## gas-phase reaction Ga(EtCp) → Ga + EtCp
a collision-limit estimate on ωB97M-V//PBE0-D3(BJ) results
remark: not checked against measurements
upper-limit estimate of log10(k∞ / s⁻¹) at T = 200 °C: -20.4
upper-limit estimate of log10(k∞ / s⁻¹) at T = 300 °C: -13.8
upper-limit estimate of log10(k∞ / s⁻¹) at T = 400 °C: -9.2

## gas-phase reaction Mo(CO)5(OH2) → Mo(CO)4(OH2) + CO
a collision-limit estimate on PBE0-D3(BJ) results
remark: not checked against measurements
upper-limit estimate of log10(k∞ / s⁻¹) at T = 200 °C: 1.0
upper-limit estimate of log10(k∞ / s⁻¹) at T = 300 °C: 3.9
upper-limit estimate of log10(k∞ / s⁻¹) at T = 400 °C: 5.9

## gas-phase reaction Ti(OtBu)4 → Ti(OtBu)3 + OtBu
a collision-limit estimate on ωB97M-V//PBE0-D3(BJ) results
remark: not checked against measurements
upper-limit estimate of log10(k∞ / s⁻¹) at T = 200 °C: -21.7
upper-limit estimate of log10(k∞ / s⁻¹) at T = 300 °C: -14.0
upper-limit estimate of log10(k∞ / s⁻¹) at T = 400 °C: -8.5

## gas-phase reaction InF3 → InF2 + F
a collision-limit estimate on PBE0-D3(BJ) results
remark: not checked against measurements
upper-limit estimate of log10(k∞ / s⁻¹) at T = 200 °C: -27.8
upper-limit estimate of log10(k∞ / s⁻¹) at T = 300 °C: -19.9
upper-limit estimate of log10(k∞ / s⁻¹) at T = 400 °C: -14.4

## gas-phase reaction ZrCl(OH)3 → ZrCl(OH)2 + OH
a collision-limit estimate on r²SCAN-D4//PBE0-D3(BJ) results
remark: not checked against measurements
upper-limit estimate of log10(k∞ / s⁻¹) at T = 200 °C: -39.1
upper-limit estimate of log10(k∞ / s⁻¹) at T = 300 °C: -29.3
upper-limit estimate of log10(k∞ / s⁻¹) at T = 400 °C: -22.5

## the gas-phase reaction ZnCl2(NH2Me) → ZnCl2 + MeNH2
a collision-limit estimate on ωB97M(2)//PBE0-D3(BJ) results
remark: not checked against measurements
upper-limit estimate of log10(k∞ / s⁻¹) at T = 200 °C: 5.7
upper-limit estimate of log10(k∞ / s⁻¹) at T = 300 °C: 7.5
upper-limit estimate of log10(k∞ / s⁻¹) at T = 400 °C: 8.9

## the gas-phase reaction RuCpEt(CO)2 → RuCpEt(CO) + CO
a collision-limit estimate on r²SCAN-D4//PBE0-D3(BJ) results
remark: not checked against measurements
upper-limit estimate of log10(k∞ / s⁻¹) at T = 200 °C: -1.4
upper-limit estimate of log10(k∞ / s⁻¹) at T = 300 °C: 2.0
upper-limit estimate of log10(k∞ / s⁻¹) at T = 400 °C: 4.3

## gas-phase reaction Pd(CO)4 → Pd(CO)3 + CO
a collision-limit estimate on ωB97M-V//PBE0-D3(BJ) results
remark: not checked against measurements; at the collision or kT/h limit
upper-limit estimate of log10(k∞ / s⁻¹) at T = 200 °C: 13.0
upper-limit estimate of log10(k∞ / s⁻¹) at T = 300 °C: 13.1